First-principles data

At the r²SCAN level, the substitutional-interstitial Mn-O pair (Mn on the Ru site) in Ru (P63/mmc) (96-site supercell, pair distance 1.77 Å, no shared host neighbors, O coordinated to 3 Ru) shows a minimum O-Ru distance of 1.92 Å.